With PBE+D3(BJ), we obtain for CdSbSnI (Pmmn) a longest Sn–neighbour distance in the first coordination sphere of 3.470 Å.
Calculations on orthorhombic ordered Sn0.2Si0.8C (Imm2) (biaxially strained by -3% in the (001) plane) with DFT-PBE yield a longest Sn–neighbour distance in the first coordination sphere of 2.139 Å and a strain perpendicular to the (001) plane of 2.067 %.
With DFT-PBE, we obtain for monoclinic ordered Sn1.5Ge0.5SiN4 (Pm) (biaxially strained by -0.75% in the (001) plane) a longest Sn–neighbour distance in the first coordination sphere of 2.116 Å and a strain perpendicular to the (001) plane of 0.568 %.
With DFT-PBEsol, we obtain for orthorhombic Ag3Cu3Sn2 (Pmm2) (biaxially strained by -1% in the (100) plane) a longest Sn–neighbour distance in the first coordination sphere of 2.964 Å and a strain perpendicular to the (100) plane of 1.137 %.
With DFT-PBE, we obtain for monoclinic Ge6Si5Sn (Cm) (uniaxial strain ε = +1.2% along [100]) a longest Sn–neighbour distance in the first coordination sphere of 2.660 Å and an avg. transverse strain ε_T of -0.191 %.
With DFT-PBE, we obtain for monoclinic HfO6SnSr2 (C2/m) (under 4.5 GPa) a longest Sn–neighbour distance in the first coordination sphere of 2.070 Å and a relative volume change of -2.789 %.
With DFT-PBE, we obtain for orthorhombic ordered Sn0.5Ge0.5O2 (Pmn21) (uniaxial strain ε = +1% along [100]) a longest Sn–neighbour distance in the first coordination sphere of 2.097 Å and an avg. transverse strain ε_T of -0.346 %.
With PBE+D3(BJ), we obtain for orthorhombic SnO (tin monoxide) (Pmn21) a longest Sn–neighbour distance in the first coordination sphere of 2.169 Å.
With DFT-PBEsol, we obtain for Sr2TiSnO6 (Pmm2) (at 5 GPa) a longest Sn–neighbour distance in the first coordination sphere of 2.033 Å and a relative volume change of -2.955 %.
Calculations on monoclinic ordered Sn0.5Si0.5O2 (C2/m) (biaxially strained by +1% in the (100) plane) with DFT-PBEsol yield a longest Sn–neighbour distance in the first coordination sphere of 1.939 Å and a strain perpendicular to the (100) plane of -0.643 %.
With DFT-PBEsol, we obtain for orthorhombic ordered Sn0.5Si0.25Ge0.25O2 (Pmmm) (biaxially strained by -1% in the (001) plane) a longest Sn–neighbour distance in the first coordination sphere of 2.037 Å and a strain perpendicular to the (001) plane of 0.377 %.
Calculations on orthorhombic ordered Sn0.75Ge0.25O2 (Immm) (uniaxial strain ε = -0.75% along [010]) with DFT-PBE yield a longest Sn–neighbour distance in the first coordination sphere of 2.107 Å and an avg. transverse strain ε_T of 0.110 %.
Calculations on Sn2GePb (Pmm2) with DFT-PBEsol yield a longest Sn–neighbour distance in the first coordination sphere of 2.875 Å.
With DFT (LDA), we obtain for monoclinic ordered Sn0.25Ge0.75O2 (C2/m) (uniaxial strain ε = -1% along [001]) a longest Sn–neighbour distance in the first coordination sphere of 2.017 Å and an avg. transverse strain ε_T of 0.367 %.
With PBE+D3(BJ), we obtain for orthorhombic O2SnZn (Pmm2) (under 2 GPa) a longest Sn–neighbour distance in the first coordination sphere of 2.261 Å and a relative volume change of -6.936 %.
Calculations on orthorhombic NiSn (Pnma) (uniaxial strain ε = -1.5% along [001]) with DFT-PBEsol yield a longest Sn–neighbour distance in the first coordination sphere of 2.676 Å and an avg. transverse strain ε_T of 0.495 %.
With DFT (LDA), we obtain for SnGe2SiO8 (C2/m) (+1.5% biaxial strain in the (001) plane) a longest Sn–neighbour distance in the first coordination sphere of 2.036 Å and a strain perpendicular to the (001) plane of -1.605 %.
With PBE+D3(BJ), we obtain for monoclinic HfSe4Sn (C2/m) (biaxially strained by +1.2% in the (100) plane) a longest Sn–neighbour distance in the first coordination sphere of 2.807 Å and a strain perpendicular to the (100) plane of -0.865 %.
Calculations on orthorhombic C3GePb3Sn (Pmm2) (uniaxial strain ε = -0.75% along [100]) with DFT-r2SCAN yield a longest Sn–neighbour distance in the first coordination sphere of 2.237 Å and an avg. transverse strain ε_T of 0.194 %.
Calculations on monoclinic PbSnZn2 (Pm) (biaxially strained by +2% in the (001) plane) with DFT-PBE yield a longest Sn–neighbour distance in the first coordination sphere of 3.104 Å and a strain perpendicular to the (001) plane of -2.233 %.
With DFT-PBEsol, we obtain for monoclinic Cu6Sn5 (C2/c) (biaxially strained by +1% in the (001) plane) a longest Sn–neighbour distance in the first coordination sphere of 2.838 Å and a strain perpendicular to the (001) plane of -0.871 %.
With DFT (LDA), we obtain for orthorhombic Hf3O8Sn (Amm2) (biaxially strained by +3.6% in the (001) plane) a longest Sn–neighbour distance in the first coordination sphere of 2.108 Å and a strain perpendicular to the (001) plane of -1.471 %.
Calculations on orthorhombic KO6ScSn2 (Pmm2) (biaxially strained by -1.5% in the (010) plane) with DFT-PBE yield a longest Sn–neighbour distance in the first coordination sphere of 2.132 Å and a strain perpendicular to the (010) plane of 0.891 %.
Calculations on monoclinic GeMgO4Sn2 (Cm) (under 0.5 GPa) with rev-vdW-DF2 yield a longest Sn–neighbour distance in the first coordination sphere of 2.358 Å and a relative volume change of -1.335 %.
Calculations on MgSn2CdS4 (Cmmm) (at 8 GPa) with DFT-r2SCAN yield a longest Sn–neighbour distance in the first coordination sphere of 2.705 Å and a relative volume change of -9.463 %.
Calculations on Sn2GeSi2 (Imm2) (+2.4% uniaxial strain along [100]) with DFT-r2SCAN yield a longest Sn–neighbour distance in the first coordination sphere of 2.771 Å and an avg. transverse strain ε_T of -0.491 %.
With DFT-PBE, we obtain for ZnSnCTe (I212121) a longest Sn–neighbour distance in the first coordination sphere of 2.227 Å.
Calculations on orthorhombic CGeSiSn (Pmm2) (under 10 GPa) with DFT-PBEsol yield a longest Sn–neighbour distance in the first coordination sphere of 2.188 Å and a relative volume change of -8.889 %.
Calculations on herzenbergite (tin monosulfide) (biaxially strained by +2.4% in the (100) plane) with rVV10 yield a longest Sn–neighbour distance in the first coordination sphere of 2.724 Å and a strain perpendicular to the (100) plane of -1.524 %.
Calculations on monoclinic Bi2Ni3Sn2 (C2/m) (biaxially strained by -0.75% in the (001) plane) with DFT-PBEsol yield a longest Sn–neighbour distance in the first coordination sphere of 2.799 Å and a strain perpendicular to the (001) plane of 0.786 %.
Calculations on monoclinic O6RuSnSr2 (C2/m) (uniaxial strain ε = +2% along [001]) with DFT-PBE yield a longest Sn–neighbour distance in the first coordination sphere of 2.110 Å and an avg. transverse strain ε_T of -0.635 %.
With rev-vdW-DF2, we obtain for Sn3SeO6 (P-1) (-0.8% biaxial strain in the (001) plane) a longest Sn–neighbour distance in the first coordination sphere of 2.747 Å and a strain perpendicular to the (001) plane of 0.845 %.